MgInVCl6 in P312 | r²SCAN | lattice constant a 6.388 Å | lattice constant c 6.553 Å | density 2.888 g/cm³ | mean distance to the nearest neighbour 2.487 Å | shortest distance between two atoms 2.407 Å
Tl3TaS3Se in R3m | r²SCAN | lattice constant a 10.83 Å | lattice constant c 7.027 Å
RaCa2Sb2 in P-3m1, #164 | HSE06 | lattice constant a 5.222 Å | lattice constant c 8.581 Å | density 4.504 g/cm³ | mean distance to the nearest neighbour 3.272 Å | shortest distance between two atoms 3.155 Å
HfSn3S8 in Cm, #8 | r²SCAN+D3(BJ) | lattice constant a 6.317 Å | lattice constant b 3.654 Å | lattice constant c 23.77 Å | density 4.789 g/cm³ | mean distance to the nearest neighbour 2.558 Å | mean distance from Hf to its 6 nearest neighbours 2.541 Å